crystal; symmetry; method; result
Ga1 Pd1 Si2 Sr1; I-4m2; r²SCAN; formation energy from the elements -0.57 eV/atom
Ag1 In8 Mg2; P4/mmm; r²SCAN; "unscreened Drude plasma frequency ħω_p 7.64 eV; lowest of the three principal unscreened plasma energies 7.26 eV; lowest-energy plasmon 11.00 eV; quasi-static Q_LSPR (−ε_1/ε_2) at 633 nm 2.1; solar energy absorption of an opaque layer 13 %; visible transmittance T_vis at a film thickness of 10 nm 15 %"
Cl2 O2 W1; Pmc21; r2SCAN+rVV10; "electron effective mass m* (in-plane) 0.50 m_e; density of states effective mass for electrons 1.9 m_e; conduction-band effective DOS at 300 K 6.8e+19 cm⁻³; energy offset of the second conduction band from the first 0.19 eV; m_h 2.4 m_e; in-plane effective mass of holes 2.3 m_e"
Hf4AlC2P; P-6m2; r²SCAN; "unscreened Drude plasma frequency ħω_p 3.95 eV; lowest of the three principal unscreened plasma energies 1.61 eV; lowest-energy plasmon 19.52 eV; solar energy absorption of an opaque layer 51 %; visible transmittance T_vis at a film thickness of 10 nm 30 %; spectral width of the hyperbolic regime 0.00 eV"